r2SCAN with spin–orbit coupling predicts that p-type carriers in NaZn₂(HPO₄)(PO₄) (P1̄, triclinic) (remark: The holes are so heavy that they may hop rather than move in bands, which the calculation assumes) has a thermoelectric power (TEP) at 600 K with doping of 1e+18 per cubic centimetre of 786 μV/K, a thermoelectric power (TEP) at 600 K with doping of 1e+19 per cubic centimetre of 588 μV/K, a thermoelectric power (TEP) at 600 K with doping of 1e+20 per cubic centimetre of 390 μV/K and a thermoelectric power (TEP) at 600 K with doping of 1e+21 per cubic centimetre of 191 μV/K.
HSE06 with spin–orbit coupling gives p-type carriers in Ag₃InGa₂Se₆ (I4̄, tetragonal) a thermoelectric power (TEP) at 600 K with doping of 1e+18 per cubic centimetre of 574 μV/K, a thermoelectric power (TEP) at 600 K with doping of 1e+19 per cubic centimetre of 379 μV/K, a thermoelectric power (TEP) at 600 K with doping of 1e+20 per cubic centimetre of 203 μV/K and a thermoelectric power (TEP) at 600 K with doping of 1e+21 per cubic centimetre of 80 μV/K.
HSE06 with spin–orbit coupling gives electrons in La2Ti3O9 (P-1) a thermoelectric power (TEP) at 600 K with doping of 1e+18 per cubic centimetre of -710 μV/K, a thermoelectric power (TEP) at 600 K with doping of 1e+19 per cubic centimetre of -511 μV/K, a thermoelectric power (TEP) at 600 K with doping of 1e+20 per cubic centimetre of -312 μV/K and a thermoelectric power (TEP) at 600 K with doping of 1e+21 per cubic centimetre of -105 μV/K.
r2SCAN with spin–orbit coupling gives electrons in InAlF4 (C2/c) a thermoelectric power (TEP) at 600 K with doping of 1e+18 per cubic centimetre of -682 μV/K, a thermoelectric power (TEP) at 600 K with doping of 1e+19 per cubic centimetre of -484 μV/K, a thermoelectric power (TEP) at 600 K with doping of 1e+20 per cubic centimetre of -285 μV/K and a thermoelectric power (TEP) at 600 K with doping of 1e+21 per cubic centimetre of -98 μV/K.